Crystal & Space group & Functional & Longitudinal sound speed in the polycrystalline material [km/s] & Transverse acoustic velocity v$_T$ in polycrystalline form [km/s] & Elastic Debye temperature θ$_D$ [K] \\
\hline
Ga6As5N & P31m & DFT-PBEsol & 5.067 & 2.894 & 351.1 \\